Computed values

[r2SCAN+rVV10 on rev-vdW-DF2 geometries] 4H-SiC(0001), with one OH on each top Si atom, ordered monolayer of the silanetriol C4H12O3Si (O-H* + R-Si(OH)3 → O-Si(OH)2R* + H2O, R = butyl), 3.49 molecules per nm², 2 per cell (remark: this kind of calculation missed its lab check; on the hexagonally stacked one of this polytype's two terraces; such changes were mostly too negative; the silanes aren't cross-linked; the uncoated slab has two close forms, which differ in work function): work function change upon coating (vacuum level shift, no band bending) = -0.08 eV
[optB88-vdW on rev-vdW-DF2 geometries] bare (110)-oriented niobium surface, ordered monolayer of the thiol C18H38S (R-SH → RS* + ½ H2, R = octadecyl), molecular coverage 3.72 nm⁻², 2 per periodic cell (remark: this kind of calculation missed its lab check; such changes were mostly too negative; noisy by about 0.05 eV): coating-induced work function change = -1.87 eV
[optB88-vdW on rev-vdW-DF2 geometries] bare rutile TiO2(110), ordered monolayer of the phosphonic acid C11H25O3P (R-PO(OH)2 → RPO3H* + H*, R = undecyl, H* on a surface anion), 2.61 molecules per nm², 1 per cell (remark: this kind of calculation missed its lab check; sensitive to the slab's thickness; such changes were mostly too negative): work function change upon coating (vacuum level shift, no band bending) = -1.11 eV
[optB88-vdW on rev-vdW-DF2 geometries] bare Co(0001), ordered monolayer of the thiol C11H25NS (R-SH → RS* + ½ H2, R = 11-aminoundecyl), 3.81 molecules per nm², 1 per cell (remark: this kind of calculation missed its lab check; such changes were mostly too negative; noisy by about 0.05 eV): coating-induced work function change = -2.02 eV
[optB88-vdW on rev-vdW-DF2 geometries] pristine α-Al2O3(1-102), ordered monolayer of the carboxylic acid C11H5F17O2 (R-COOH → RCOO* + H*, R = 1H,1H,2H,2H-perfluorodecyl, H* on a surface anion), molecular coverage 3.08 nm⁻², 3 per periodic cell (remark: this kind of calculation missed its lab check; such changes were mostly too negative): work function change upon coating (vacuum level shift, no band bending) = -0.07 eV
[optB88-vdW on rev-vdW-DF2 geometries] adsorbate-free monoclinic ZrO2(-111) surface, ordered monolayer of the sulfonic acid C4H10O3S (R-SO3H → RSO3* + H*, R = butyl, H* on a surface anion), molecular coverage 4.51 nm⁻², 2 per periodic cell (remark: this kind of calculation missed its lab check; such changes were mostly too negative): work function change upon coating (vacuum level shift, no band bending) = -0.87 eV
[r2SCAN+rVV10 on rev-vdW-DF2 geometries] bare WC(0001), ending in W, ordered monolayer of the carboxylic acid C11H5F17O2 (R-COOH → RCOO* + ½ H2, R = 1H,1H,2H,2H-perfluorodecyl), molecular coverage 2.73 nm⁻², 1 per periodic cell (remark: this kind of calculation missed its lab check; such changes were mostly too negative; a carboxylate has bent over, and binds through its carbon too): coating-induced work function change = -0.24 eV
[BEEF-vdW on rev-vdW-DF2 geometries] bare Cu(110), ordered monolayer of the phosphonic acid C12H27O3P (R-PO(OH)2 → RPO3H* + ½ H2, R = dodecyl), 4.46 molecules per nm², 2 per cell (remark: this kind of calculation missed its lab check; such changes were mostly too negative; a thicker slab binds a little more weakly): coating-induced work function change = -0.32 eV
[optB88-vdW on rev-vdW-DF2 geometries] bare (111)-oriented aluminum surface, ordered monolayer of the sulfonic acid C10H5F17O3S (R-SO3H → RSO3* + ½ H2, R = 1H,1H,2H,2H-perfluorodecyl), molecular coverage 2.9 nm⁻², 1 per periodic cell (remark: this kind of calculation missed its lab check; such changes were mostly too negative; noisy by about 0.05 eV; a thicker slab binds a little more weakly): coating-induced work function change = 0.11 eV
[optB88-vdW on rev-vdW-DF2 geometries] bare (111)-oriented nickel surface, ordered monolayer of the thiol C11H22S (R-SH → RS* + ½ H2, R = undec-10-enyl), molecular coverage 4.81 nm⁻², 1 per periodic cell (remark: this kind of calculation missed its lab check; such changes were mostly too negative; noisy by about 0.05 eV): coating-induced work function change = -1.72 eV
[optB88-vdW on rev-vdW-DF2 geometries] bare (111)-oriented rhodium surface, ordered monolayer of the carboxylic acid C12H24O3 (R-COOH → RCOO* + ½ H2, R = 11-hydroxyundecyl), molecular coverage 4.6 nm⁻², 2 per periodic cell (remark: this kind of calculation missed its lab check; such changes were mostly too negative; noisy by about 0.05 eV): coating-induced work function change = -2.14 eV
[BEEF-vdW on rev-vdW-DF2 geometries] bare SnO2(110) in the rutile structure, ordered monolayer of the thiol C11H25NS (R-SH → RS* + H*, R = 11-aminoundecyl, H* on a surface anion), molecular coverage 2.33 nm⁻², 1 per periodic cell (remark: this kind of calculation missed its lab check; sensitive to the slab's thickness; such changes were mostly too negative): work function change upon coating (vacuum level shift, no band bending) = -1.74 eV
[r2SCAN+rVV10 on rev-vdW-DF2 geometries] clean AlN(10-10) surface, ordered monolayer of the amine C4H11N (R-NH2 → RNH2*, R = butyl), molecular coverage 4.32 nm⁻², 2 per periodic cell (remark: this kind of calculation missed its lab check; such changes were mostly too negative; protons moved, so the layer isn't quite the equation's product): work function change upon coating (vacuum level shift, no band bending) = -0.31 eV
[r2SCAN+rVV10 on rev-vdW-DF2 geometries] bare (110)-oriented tantalum surface, ordered monolayer of the phosphonic acid C11H25O4P (R-PO(OH)2 → RPO3H* + ½ H2, R = 11-hydroxyundecyl), molecular coverage 4.35 nm⁻², 1 per periodic cell (remark: this kind of calculation missed its lab check; such changes were mostly too negative): coating-induced work function change = -2.71 eV
[BEEF-vdW on rev-vdW-DF2 geometries] hydroxylated wurtzite ZnO(0001), with 5.6 bridging OH per nm², ordered monolayer of the silanetriol C12H28O3Si (O-H* + R-Si(OH)3 → O-Si(OH)2R* + H2O, R = dodecyl), 3.7 molecules per nm², 2 per cell (remark: this kind of calculation missed its lab check; the polar slab has an unscreened field; such changes were mostly too negative; the silanes aren't cross-linked; protons moved, so the layer isn't quite the equation's product; includes a rearrangement of the surface): work function change upon coating (vacuum level shift, no band bending) = 1.75 eV
[optB88-vdW on rev-vdW-DF2 geometries] bare (111)-oriented iridium surface, ordered monolayer of the phosphonic acid C8H19O3P (R-PO(OH)2 → RPO3* + H2, R = octyl), molecular coverage 5.24 nm⁻², 1 per periodic cell (remark: this kind of calculation missed its lab check; such changes were mostly too negative; noisy by about 0.05 eV): coating-induced work function change = -1.99 eV
[BEEF-vdW on rev-vdW-DF2 geometries] bare monoclinic HfO2(-111), ordered monolayer of the carboxylic acid C12H25NO2 (R-COOH → RCOO* + H*, R = 11-aminoundecyl, H* on a surface anion), 4.58 molecules per nm², 2 per cell (remark: this kind of calculation missed its lab check; such changes were mostly too negative): work function change upon coating (vacuum level shift, no band bending) = -2.08 eV
[rev-vdW-DF2] bare (111)-oriented platinum surface, ordered monolayer of the carboxylic acid C9H18O2 (R-COOH → RCOO* + ½ H2, R = octyl), molecular coverage 5 nm⁻², 1 per periodic cell (remark: this kind of calculation missed its lab check; such changes were mostly too negative): coating-induced work function change = -2.22 eV
[optB88-vdW on rev-vdW-DF2 geometries] clean β-Ga2O3(010), ordered monolayer of the amine C8H19N (R-NH2 → RNH2*, R = octyl), molecular coverage 2.91 nm⁻², 2 per periodic cell (remark: this kind of calculation missed its lab check; such changes were mostly too negative; includes a rearrangement of the surface): work function change upon coating (vacuum level shift, no band bending) = -1.66 eV
[rev-vdW-DF2] clean ZrN(100) surface, ordered monolayer of the phosphonic acid C8H19O3P (R-PO(OH)2 → RPO3H* + ½ H2, R = octyl), molecular coverage 3.82 nm⁻², 2 per periodic cell (remark: this kind of calculation missed its lab check; such changes were mostly too negative): coating-induced work function change = 0.26 eV
[rev-vdW-DF2] bare hex-La2O3(0001), ordered monolayer of the carboxylic acid C13H26O2 (R-COOH → RCOO* + H*, R = dodecyl, H* on a surface anion), molecular coverage 4.99 nm⁻², 2 per periodic cell (remark: this kind of calculation missed its lab check; such changes were mostly too negative; includes a rearrangement of the surface): work function change upon coating (vacuum level shift, no band bending) = -0.44 eV
[optB88-vdW on rev-vdW-DF2 geometries] bare (0001)-oriented ruthenium surface, ordered monolayer of the thiol C6HF5S (R-SH → RS* + ½ H2, R = pentafluorophenyl), molecular coverage 2.65 nm⁻², 1 per periodic cell (remark: this kind of calculation missed its lab check; such changes were mostly too negative; noisy by about 0.05 eV; a ring has leant over, and binds through its carbons): coating-induced work function change = 0.37 eV
[rev-vdW-DF2] bare MgO(100), ordered monolayer of the amine C6H7N (R-NH2 → RNH2*, R = phenyl), 4.55 molecules per nm², 2 per cell (remark: this kind of calculation missed its lab check; such changes were mostly too negative; not every molecule is bonded to the surface): work function change upon coating (vacuum level shift, no band bending) = -0.47 eV
[r2SCAN+rVV10 on rev-vdW-DF2 geometries] bare TiC(100), ordered monolayer of the thiol C10H5F17S (R-SH → RS* + ½ H2, R = 1H,1H,2H,2H-perfluorodecyl), 3.06 molecules per nm², 2 per cell (remark: this kind of calculation missed its lab check; such changes were mostly too negative): coating-induced work function change = -0.20 eV